Q: What does HSE06 hybrid DFT give for a missing O atom with added F near the Al2O3-on-As-terminated-In0.5Ga0.5As(001) interface (1.8 Å into the amorphous Al2O3 from interface 1, the upper As-terminated (001) face of In0.5Ga0.5As against Al2O3) (remark: one site in one model; this method missed its lab check)?
A: The a_iso (27Al, atom with the most spin, q = 0) is 242.2 MHz.

Q: What does r2SCAN+rVV10 give for F/Nb(110) with 26.1 F atoms nm⁻² adsorbed on the originally clean surface (0.92 nm² cell) (remark: a rebuilt layer, which a real surface needn't reach)?
A: The mean q_Bader(Nb) before modification, lifted surface Nb bonded to 6 added F atoms is -0.10 e and the mean Bader charge after the modification, lifted surface Nb bonded to 6 F of the added atoms is 3.12 e.

Task: estimate the LAK on r2SCAN geometries result for an O atom (neighbours Zn at 1.82 Å (which has 4 O), Zn at 1.88 Å (4 O), Zn at 1.92 Å (4 O); 3.14 Å from the defect) at an O vacancy holding one H (charge +1; as H on metal; the missing O was bonded to 4 Zn; nearest metals Zn at 1.8 Å, Zn at 1.9 Å, Zn at 2.6 Å, Zn at 2.7 Å and Zn at 3.1 Å) in Ga-Zn-O in the amorphous phase (Ga:Zn at. ratio 1:5) (remark: such values missed their lab check; a learned potential made the glass).
Answer: ¹⁷O quadrupole coupling C_Q (eQV_zz/h) 4.22 MHz and EFG tensor asymmetry 0.33

Task: estimate the LAK on r2SCAN geometries result for an O atom (bonded to 2 Ga and 1 Zn; to 2 Ga and 2 Zn without the defect; 3.39 Å from the defect) at two interstitial H from a split H2 (charge 0; as one H on metal and a hydroxyl; the metals nearest to either H are Zn at 1.6 Å, Ga at 2.5 Å, Zn at 2.5 Å, Ga at 3.2 Å and In at 3.7 Å) in a-InGaZnO4 (low density, 4.75 g/cc) (remark: such values missed their lab check; a learned potential made the glass).
Answer: ¹⁷O quadrupole coupling C_Q (eQV_zz/h) 4.00 MHz

Task: estimate the RPBE at r2SCAN's lattice result for a pair made of phosphorus replacing silicon and aluminum replacing silicon (P_Si–Al_Si) in 3C-SiC in F-43m (3C polytype, charge 0, Cs symmetry, atom: the defect's P, with 4 C as neighbours).
Answer: largest wavenumber from the one-atom partial Hessian (rest of the lattice frozen) 531 cm⁻¹

Task: estimate the r2SCAN+rVV10 result for the band of the rock of CH3 bonded to N (mixed with the antisymmetric N-C stretch of CH3 bonded to N; the 3rd highest in wavenumber of 3 such; 7 modes per cell) at the reacting site after the step Hf(NMe2)4 → Hf(NMe2)3* + NMe2* on clean Al(111) surface (1.1 nm² cell) (remark: such values missed their lab check in r2SCAN+rVV10; the product may have lower forms).
Answer: harmonic wave number of the lowest-energy mode in the band 1067 cm⁻¹ and harmonic wavenumber of the highest mode in the band 1099 cm⁻¹

Task: estimate the r2SCAN meta-GGA result for an O atom (bonded to 2 In and 1 Ga; 3.59 Å from the defect) at interstitial H (charge -1; as H on metal; nearest metals In at 1.9 Å, In at 2.2 Å, Ga at 2.8 Å, Zn at 2.9 Å and In at 2.9 Å) in amorphous In-Ga-Zn oxide (In:Ga:Zn = 3:1:1) (remark: not checked against measurements; a learned potential made the glass; usually not the lowest form at this charge; without the cell's charged background, about 0.2 eV higher per unit of positive charge; with the core hole its sign may differ).
Answer: initial-state ΔBE(O 1s) vs. the O mean in the defect-free film -0.03 eV and initial-state O 1s core-level shift (CLS) from the same atom's binding energy in the pristine structure 0.00 eV

Q: What does r2SCAN meta-GGA give for a pair made of phosphorus replacing tellurium and phosphorus replacing tellurium (P_Te–P_Te) in sphalerite-type CdTe (charge +1, C2v symmetry, local vibrational mode: the 5th highest of 5, shared by the defect's P and P)?
A: The kinetic energy distribution (KED) fraction for one of the two P atoms in the defect is 0.42, the modal KE fraction on the other defect P is 0.40, the fraction of the mode's kinetic energy on a Cd atom 2.60 Å from the defect's P atom (largest fraction among 4 such atoms) is 0.04, the squared amplitude of the normalized mass-weighted eigenvector on a Cd atom 2.60 Å from the defect P, 2nd largest of 4 such values is 0.04, the fraction of the mode's kinetic energy on a Cd atom 2.60 Å from the defect's P atom (3rd largest fraction among 4 such atoms) is 0.04 and the squared amplitude of the normalized mass-weighted eigenvector on a Cd atom 2.60 Å from the defect P, 4th largest of 4 such values is 0.04.

Task: estimate the rev-vdW-DF2 result for the CHCHCCHC* fragmentation step giving CHCCHC* + CH* on an Ir(100) slab (remark: this method missed its lab check).
Answer: energy barrier for the surface reaction from the adsorbed initial state 1.25 eV

Q: What does r2SCAN+rVV10 with HSE06 band edges give for silver replacing arsenic (Ag_As) in monoclinic As2Se3 in P2_1/c (on the 4e site with 3 Se neighbours at a mean 2.42 Å) (remark: less sure for a partly filled d or f shell)?
A: The transition level (2+/0) above E_v is 0.51 eV and the transition level (2+/0) below E_c is 1.48 eV.

Q: What does PBEsol ΔSCF on HSE06 geometries give for an O atom (bonded to 2 Si at 1.62 to 1.66 Å with an angle of 137°; 3.0 Å from the defect's centre; 0.8 Å into the amorphous SiO2 from the Si0.75Ge0.25/SiO2 interface at the channel's lower face) at a Si dangling bond (backed by two Ge and one O) with added OH (charge 0; 0.4 Å into the amorphous SiO2 from the Si0.75Ge0.25/SiO2 interface at the channel's lower face) in a stack of HfO2/SiO2/Si0.75Ge0.25(001) (channel strained to Si) (remark: atoms' shifts narrowly missed their lab check; one small model of the interface; the alloy is an ordered stand-in)?
A: The ΔE_B(O 1s) relative to the average inside the defect-free amorphous SiO2 on the upper channel surface is -0.48 eV, the initial-state term of the O 1s binding-energy shift relative to the average line in the amorphous SiO2 on the channel's top face without the defect is 0.20 eV and the final-state (core-hole screening) term of the O 1s binding-energy shift relative to the average line in the amorphous SiO2 on the channel's top face without the defect is -0.68 eV.

Task: estimate the DD-RSH-CAM result for molybdenum replacing antimony (Mo_Sb) in orthorhombic Sb2S3 (on the 4c site with 5 S neighbours at a mean 2.70 Å).
Answer: nearest-neighbour Mo–S distance, charge state 0 2.43 Å, Mo dopant offset from the lattice site at q = 0 0.29 Å, nearest-neighbour Mo–S distance, charge state -2 2.44 Å and Mo dopant offset from the lattice site at q = -2 0.28 Å

Task: estimate the HSE06 (relaxed in HSE06) result for F occupying the oxygen site in amorphous 2:1:1 In-Ga-Zn oxide (at an O site originally bonded to Ga at 1.79 Å, Zn at 1.93 Å, In at 2.08 Å) (remark: a learned potential made the glass; not checked against measurements; one site in one model).
Answer: Fermi level, counted upwards from the conduction band minimum, at which the ion takes two electrons and parts into a neutral O vacancy and a distant ion (charge +1) 0.66 eV

Task: estimate the PBEsol on rescaled r2SCAN geometries result for migration of the boron interstitial in Ta2AlC in P6_3/mmc (at rest B takes a site of C and pushes that atom out) (remark: not checked against measurements; the lowest interstitial has a host atom off its site, which may take a high barrier to reach; in the undisturbed crystal it would dissolve less, bind to vacancies more strongly and perhaps move faster; reaching this path from the most stable site may cost more).
Answer: E_m (3D diffusion, without ZPE) 4.05 eV and activation energy for three-dimensional migration including r2SCAN zero-point energy 4.02 eV

Q: What does HSE06 + one-dimensional multiphonon theory give for a pair made of a nitrogen interstitial defect and substitutional tin (N_i–Sn_Si) in diamond cubic Si (net spin 0 μB at charge +1 and 1 μB at charge 0) (remark: from an extrapolated curve; other routes probably dominate; such values missed their lab check badly, and real capture can be far faster)?
A: The direct MPE electron capture cross section at 300 K (initial charge +1) is 1.6e-18 cm², the direct MPE electron capture cross section at 150 K (initial charge +1) is 2.6e-20 cm², the direct MPE electron capture cross section at 450 K (initial charge +1) is 2.1e-17 cm², the C_n (300 K, direct multiphonon capture, defect charge q = +1 before capture) is 3.3e-11 cm³/s and the E_σ for electron capture near 300 K, initial charge state q = +1 is 0.17 eV.

Q: What does HSE06 hybrid DFT give for Ga on Ge's site next to Ga on Ge's site in rutile GeO2 in P42/mnm (in its lowest form at each charge) (remark: the supercell may bias an open shell's anisotropy; not checked against measurements)?
A: The hydrostatic strain-induced shift in formation energy for charge state q = 0 at ΔV/V = -1.5% is 174 meV, the hydrostatic strain-induced shift in formation energy for charge state q = 0 at ΔV/V = +1.5% is -171 meV, the ΔE_form (-2% biaxial strain, (001) plane, q = 0) is 263 meV, the ΔE_form (+2% biaxial strain, (001) plane, q = 0) is -219 meV, the ΔE^f (q = 0, σ ∥ [100], ε = -1%) is 31 meV and the ΔE^f (q = 0, σ ∥ [100], ε = +1%) is -35 meV.

Q: What does r2SCAN ΔSCF on r2SCAN+rVV10 geometries give for a Cl atom (in Cl3Si; bonded to Si; one of 3 alike) of reacted SiCl4 (split into Cl3Si (on O) and Cl (on La)) on hydroxyl-terminated hexagonal La2O3(0001) with a surface OH density of 10.0 nm⁻² (coverage 0.83 per nm²) (remark: its lab check passed, but had no case like this; one of several forms of this termination; the surface is metastable, as it has a lower form; other products may be lower; a little less sure, as it converged slowly)?
A: The binding energy E_b of the chlorine 2p3/2 level with respect to the vacuum level of the surface without adsorbates (calibrated to one measured line) is 203.81 eV.

Task: estimate the result of a mean-field microkinetic model on optB88-vdW//rev-vdW-DF2 (worse than guessing on published processes) for thermal ALD of ZrAl3 on the Al-terminated ZrAl3(110) surface of the D0₂₃ structure, with ZrI4, Al(CH3)3 and H2 as first, second and third reactants (doses: 10 Pa for 2 s then 100 Pa for 10 s then 100 Pa for 10 s, with 5 s purges) (remark: this model missed its lab check; saturation is unsure, as dense layers rebuild the surface; no growth of ZrAl3, with solid ZrC favoured; that may be false, as this functional puts deposition too far uphill; a gap in growth may be false, as a full layer can jam in the model).
Answer: net growth per cycle (GPC) of Al at 200 °C -0.0084 atoms/nm² and net growth per cycle (GPC) of Zr at 200 °C 0.00 atoms/nm²

Q: What does ωB97M-V/SMD//B3LYP-D4 give for the aqueous oxidation of the Si-P bond of Si(OH)3-PH2 (a cluster model of phosphorus-doped silicon) by HO2⁻ (3 further explicit waters, etchant at 1 mol/L, an alternative to the lowest path found, multistep oxidation) (remark: this method missed its lab check)?
A: The effective activation Gibbs energy at 25 °C (maximum rise above the lowest preceding minimum, reactants included) is 58.8 kJ mol⁻¹.

Q: What does DFT (PBEsol) give for the band of the less bonded S-H stretch of hydrogen-bonded SH2 bonded to Zn (one mode per cell) on sphalerite-type ZnS(110) with a 2:1 mix of molecular and dissociated (SH + H) H2S, totaling one molecule per surface Zn (1.2 nm² cell)?
A: The average bond length for the stretching mode is 1.393 Å.

Task: estimate the DLPNO-CCSD(T)/CBS//B3LYP-D4 plus ωB97M-V/SMD solvation result for OH⁻-driven cleavage of the Si-O linkage of Si(OH)2F-OH in water (3 further explicit waters, etchant at 1 mol/L, associative path) (remark: this method missed its lab check).
Answer: G_rel of the reactant complex (RC) at 25 °C, with the infinitely separated reactants set to zero -25.2 kJ mol⁻¹, Gibbs free energy of the first transition state (Si-O bond formation) relative to the separated reactants at 25 °C 26.9 kJ mol⁻¹, ΔG(INT) vs. separated reactants (adduct, 25 °C) -19.8 kJ mol⁻¹, Gibbs energy change from the separated reactants to transition state 2 (Si–O bond scission accompanied by 2 hydrogen transfers) at 25 °C 29.3 kJ mol⁻¹ and relative Gibbs energy of the post-reaction complex (25 °C, separated reactants as zero) -25.5 kJ mol⁻¹

Q: What does ωB97M-V//ωB97X-D3(BJ) give for gas-phase [Ni(tmeda)Cl2] + OH ⟶ [Ni(CH3N(CH2)CH2CH2N(CH3)CH3)Cl2] + H2O (tmeda: tetramethylethylenediamine) (remark: this method missed its lab check on transition metals' reaction enthalpies; spin-contaminated)?
A: The Δ_rH(298 K) is -134.4 kJ mol⁻¹, the reaction Gibbs energy Δ_rG at 100 °C and 1 bar is -136.4 kJ mol⁻¹, the reaction Gibbs energy Δ_rG at 200 °C and 1 bar is -136.9 kJ mol⁻¹, the reaction Gibbs energy Δ_rG at 300 °C and 1 bar is -137.3 kJ mol⁻¹ and the reaction Gibbs energy Δ_rG at 400 °C and 1 bar is -137.6 kJ mol⁻¹.

Q: What does harmonic transition-state theory on optB88-vdW//rev-vdW-DF2 give for the reaction MoCp(CO)2(NO)* → Mo(CO)2(NO)* + (Cp)* on Mo(110) precovered with 6.8 O per nm² (1.75 nm² cell) (remark: the same calculation in rev-vdW-DF2 missed its lab check on clean surfaces' barriers; DFT didn't follow the whole path; the saddle is mainly another motion than the bond's breaking; may be too fast, as any rise to the separated fragments isn't counted)?
A: The log₁₀ of the reaction probability per gas-surface collision at 300 °C, without blocking by the layer is 0.0.

Q: What does optB88-vdW on rev-vdW-DF2 geometries give for an ordered monolayer of the alcohol C4H10O (R-OH → RO* + ½ H2, R = butyl) on bare Pt(111) surface (4.28 molecules per nm², 2 per cell) (remark: this kind of calculation missed its lab check; such changes were mostly too negative; noisy by about 0.05 eV)?
A: The work function change upon coating is -1.01 eV.